DFT results

harmonic transition-state theory on r²SCAN+rVV10//rev-vdW-DF2 run on SiH3Cl* → SiH2Cl* + H* on Si-terminated IrSi(011) (b < a < c) with 19.1 Ir nm⁻² preadsorbed, in-plane cell area 1.57 nm² (remark: the same calculation in rev-vdW-DF2 missed its lab check on clean surfaces' barriers; it may split as it lands; the saddle is mainly another motion than the bond's breaking) finished: log10 of the forward rate constant in s⁻¹ (200 °C) = 10.9, log10 of the forward rate constant in s⁻¹ (300 °C) = 11.1, log10 of the forward rate constant in s⁻¹ (400 °C) = 11.2
harmonic transition-state theory on RPBE//rev-vdW-DF2 run on the reaction Ni(CH3NC(CH3)NCH2)* → Ni* + CH3NC(CH3)NCH2* on Al-terminated Ni2Al3(10-11) (remark: the saddle has no imaginary mode on a rigid slab) finished: log10 of the forward rate constant in s⁻¹ (200 °C) = 6.2, log10 of the forward rate constant in s⁻¹ (300 °C) = 7.3, log10 of the forward rate constant in s⁻¹ (400 °C) = 8.1
PBEsol on HSE06 geometries run on alpha-Al2O3 (R-3c), interstitial Mo, charge +2, spin 1, about S6 symmetry, nucleus: Al with 6 O at 1.79 to 2.13 Å, 2.3 Å from the atom with the most spin, mean of 2 alike finished: quadrupole coupling eQVzz/h of ²⁷Al = -7.96 MHz, net spin on the atom (in its Voronoi cell) = 0.002 electrons
a collision-limit estimate on ωB97M(2)//PBE0-D3(BJ) run on gas-phase reaction AuMe3(CNMe) → AuMe3 + CNMe, CNMe: methyl isocyanide (remark: not checked against measurements) finished: log10 of an upper bound on the high-pressure rate constant in s⁻¹ (200 °C) = 2.3, log10 of an upper bound on the high-pressure rate constant in s⁻¹ (300 °C) = 5.0, log10 of an upper bound on the high-pressure rate constant in s⁻¹ (400 °C) = 7.0
r²SCAN molecular dynamics run on TiN(100) with each replaced N exchanged for 3 F, 2.8 per nm², starting from the bare surface, recoil ejection of TiF4 from the surface, collective kick of the TiF4 unit (shared ligands in) along the surface normal, outward, 1 Ti–N and 4 F–Ti bonds to the surface, Ti at −0.20 Å relative to the highest atom, 0.71 nm² cell, 0 K (remark: not checked against measurements) finished: outward kinetic energy left to the TiF4 once it has escaped (estimated after a recoil of 9.062 eV) = 1.70 eV, outward kinetic energy left to the TiF4 once it has escaped (estimated after a recoil of 9.411 eV) = 1.59 eV, outward kinetic energy left to the TiF4 once it has escaped (estimated after a recoil of 10.15 eV) = 2.79 eV, outward kinetic energy left to the TiF4 once it has escaped (estimated after a recoil of 11.8 eV) = 4.38 eV
HSE06-D3(BJ)//r²SCAN+rVV10 run on bare (10-10)-oriented wurtzite ZnO substrate, reaction SiH(NMe2)3 → SiH(NMe2)2* + NMe2* (dissociative adsorption), A = 1.34 nm² per surface cell (remark: r2SCAN+rVV10 missed its lab check on barriers; a lower path may exist; crowded by its periodic images; the saddle may be that of another motion) finished: activation barrier (from the adsorbed state) = 0.34 eV, transition-state energy (relative to the separated reactants) = -2.09 eV, reverse barrier = 0.03 eV, overall barrier (largest rise from any state to a later one) = 0.34 eV
r²SCAN ΔSCF run on amorphous InGaZnO_x (In/Ga/Zn molar ratio 2/1/2), metal with a share of the trapped electrons at interstitial H (charge -1; with two electrons trapped on metals) (remark: not checked against measurements; a learned potential made the glass; without the cell's charged background, about 0.2 eV higher per unit of positive charge; some sites may ionize in a larger cell; most sites include a lasting rearrangement of the glass; most sites are probably less stable than at charge +1) finished: core-level Ga 2p binding-energy shift (relative to its element's mean in the defect-free film, mean over 4 sites where that is Ga) = -0.36 eV, core-level Ga 2p binding-energy shift (relative to its element's mean in the defect-free film, lowest of 4 sites where that is Ga) = -0.74 eV, core-level Ga 2p binding-energy shift (relative to its element's mean in the defect-free film, highest of 4 sites where that is Ga) = -0.15 eV
HSE06 ΔSCF on r²SCAN geometries run on zinc-blende GaAs (F-43m), Ga on As's site next to interstitial H, charge -1, atom: Ga with 1 H at 1.67 Å and 4 Ga at 2.35 to 3.00 Å, part of the defect (remark: such values missed their lab check, which had only other elements; one k-point can split like atoms by about 0.3 eV) finished: core-level Ga 2p binding-energy shift (relative to the perfect crystal) = -1.46 eV
DFT-r2SCAN run on amorphous InGaZnO_x (In/Ga/Zn molar ratio 10/1/1), In atom (bonded to 5 O; 3.97 Å from the defect) at an O vacancy holding two H (charge +2; as one H on metal and a hydroxyl; the missing O was bonded to 2 In and 1 Ga; nearest metals Ga at 1.8 Å, In at 2.0 Å, In at 2.3 Å, In at 3.2 Å and In at 3.5 Å) (remark: not checked against measurements; a learned potential made the glass; without the cell's charged background, about 0.2 eV higher per unit of positive charge; with the core hole its sign may differ) finished: initial-state In 1s binding-energy shift (relative to its element's mean in the defect-free film) = 0.14 eV, initial-state In 1s binding-energy shift (relative to the same atom without the defect) = 0.09 eV
DD-PBE0 on HSE06 geometries run on m-HfO2, complex of Hf-site Ti and interstitial Li, charge -1, spin 1, about C1 symmetry, nucleus: Ti with 7 O at 2.09 to 2.38 Å and 1 Li at 2.31 Å, part of the defect and with the most spin (remark: not checked against measurements; the sign means little, as η is near 1) finished: quadrupole coupling eQVzz/h of ⁴⁷Ti = 23.2 MHz
LC-ωPBE-D3(BJ)/SMD//B3LYP-D4 with no outer waters and a literature proton hydration energy run on aqueous half-reaction [WO3F(OH)]²⁻ + H2O + e⁻ ⇌ [WO2F(OH)3]³⁻ (remark: the same calculation in ωB97M-V/SMD missed its lab check; the method's mean absolute error on like measurements is 0.44 V) finished: standard reduction potential vs SHE = -2.34 V
LC-ωPBE-D3(BJ)/SMD//B3LYP-D4 run on the aqueous cleavage of the Ga-O bond of GaCl2(H2O)-OGa(OH)2(H2O) (a cluster model of Ga2O3) by acid hydrolysis with H3O⁺, 3 further explicit waters, etchant at 1 mol/L, hydrolysis (remark: this method missed its lab check; includes the metal's uptake of water; the metal may hold too few waters; forms with a further bridge, which can be much lower, were left out) finished: Gibbs energy of the reactant complex relative to the separated reactants (25 °C) = -6.4 kJ/mol, Gibbs energy of the transition state relative to the separated reactants (Ga-O breaks, 25 °C) = 20.1 kJ/mol, Gibbs energy of the product complex relative to the separated reactants (25 °C) = 5.2 kJ/mol
r²SCAN+rVV10 run on CuCl2(001) surface, reaction Cu(NMe2)* + Cl* + HNMe2(g) → Cu(NMe2)2* + HCl(g) at a top Cu atom (originally bonded to 4 Cl), surface area of 1.67 nm² per cell (remark: not checked against measurements; a lower magnetic state may exist; a state may be metastable; another spin state is close in energy; its electronic state is in doubt) finished: reaction energy of the ligand's uptake = 1.01 eV
DFT-r2SCAN run on BN (F-43m), C on B's site, charge +1, Td symmetry, atom: the defect's C, with 4 N as neighbours finished: on-site force constant (stiffest axis, with all other atoms held) = 40.1 eV/Å², on-site force constant (middle axis, with all other atoms held) = 39.8 eV/Å², on-site force constant (softest axis, with all other atoms held) = 39.2 eV/Å²
ωB97X-D3(BJ) run on transition structure for formation of Sn(C2H5)3(CH3) and Zn(C2H5)(CH3) via gas-phase ligand exchange of Sn(C2H5)2(CH3)2 with Zn(C2H5)2, singlet pathway finished: magnitude of the imaginary frequency = 171 cm-1, Sn-Zn distance (additional bond between the two reactants) = 2.66 Å, Sn-Zn Mayer bond order (additional bond between the two reactants) = 0.23, total Hirshfeld charge on the first reactant's atoms = 0.02 e
harmonic transition-state theory on RPBE//rev-vdW-DF2 run on surface reaction Al(CH3CH(CH2)CH3)3(ads) + RuCl4(ads) → Al(CH3CH(CH2)CH3)3Cl(ads) + RuCl3(ads) on Al-terminated RuAl(100) (remark: a bond is so stretched that an adsorbate may be little more than its pieces; further bonds break past the saddle) finished: log10 of the backward rate constant in s⁻¹ (300 °C, per site at unit coverages) = -0.6